Computed values

TeO2H2 (P4/mmm, tetragonal), lattice fixed to that of TeO2F2 / r2SCAN+D3(BJ) / 50th-percentile optical transition energy: 9.878 eV
Ba3Mn2S6 (I4/mmm, tetragonal), FM ordering / HSE / net spin moment: 0.8 Bohr magnetons per atom
CoNi4Ru2Al4 (P3m1, trigonal) / GGA-PBEsol / crystallographic density Dx: 7.253 g cm⁻³ / mean nearest-neighbor separation: 2.409 Å / lattice parameter a: 4.033 Å / c lattice constant: 9.814 Å / mean first-shell distance ⟨R⟩ for the Al site: 2.559 Å
Ba3Ga3Si2SbO14 (P321, trigonal) / LAK (remark: doubtful: it includes the strain energy of another functional's geometry) / formation energy per atom: -2.8 eV/atom
FeNi9Li2 (P4/mmm, tetragonal) / r²SCAN / formation energy per atom: 0.0 eV/atom
C17H15NO4 (P1, triclinic), under 3 GPa / HSE06+D3 / calculated bandgap: 3.3 eV
Mg3WPd12 (P4/mmm, tetragonal) / SevenNet-l3i5 (machine-learned potential) / single-crystal elastic constant C44: 67.58 GPa / ν_VRH: 0.348 / polycrystalline longitudinal sound velocity: 4.520 km/s / speed of sound (shear waves, polycrystal): 2.184 km/s / Debye temperature from elastic wave velocities: 292.6 K
CsCl-type RuAl, -1.6% (110) biaxial strain / PBEsol+SOC / electronic density of states near the Fermi level (within about 0.2 eV): 0.747 states/eV per atom / average Fermi velocity: 5.727 10⁵ m/s